{"formula": "a free-standing (100) film of 8 cation layers cut from tetragonal (P42/nmc) ZrO2", "case": "indexed on a 3.6 × 3.6 × 5.2 Å cell, 1×2 cell, bare", "xc": "r²SCAN+rVV10", "remark": "not checked against measurements", "parent bulk phase energy with the monoclinic (P21/c) bulk set to zero [meV per cation]": 60.9}
{"formula": "a free-standing (001) film of 6 cation layers cut from polar orthorhombic (Pca21) Hf0.5Zr0.5O2", "case": "polar axis c, Hf and Zr in alternate planes, with 4 H2O taken up on each face per 26 Å² cell, faces named by its polarization as cut", "xc": "r²SCAN on r²SCAN+rVV10 geometries", "remark": "not checked against measurements", "parent bulk phase energy with the monoclinic (P21/c) bulk set to zero [meV per cation]": 55.3}
{"formula": "isolated slab with 8 metal-atom layers built from bulk Fm-3m HfO2 in the (110) orientation", "case": "without adsorbed species", "xc": "one-shot HSE06 on r²SCAN+rVV10 orbitals and geometries", "remark": "not checked against measurements", "parent bulk phase energy with the monoclinic (P21/c) bulk set to zero [meV per cation]": 238.1}